Calculated properties

formula  system  theory  remark  result
Si(100)-(2×1), with one H on each dimer atom  band of the C-H stretch of CH bonded to two C and Ru (5 modes per cell) at the reacting site after the step Si-H* + RuCp2 → Si-Ru(C5H5)* + CpH, 1.2 nm² cell  r²SCAN+rVV10  not checked against measurements; this method's intensities are noisy on Si and Ge, and weak ones by twofold or more; the product may have lower forms  integrated IR absorption intensity per cell, polarised along the surface normal 0.7 km/mol
α-cristobalite SiO2(101) surface with 4.9 single silanol groups per nm²  band of the Hf-Cl stretch of Cl bonded to Hf (the higher in wavenumber of 2 such; one mode per cell) at the reacting site after the step O-HfCl3* + N2H4 → O-HfCl2(NHNH2)* + HCl (earlier: HfCl4 binds at O-H and loses Cl as HCl), cell area 1.6 nm²  PBEsol  not checked against measurements; the product may have lower forms; less sure, as it couples to atoms that were held; rough, from few k-points  IR intensity per cell summed over both in-plane directions 47 km/mol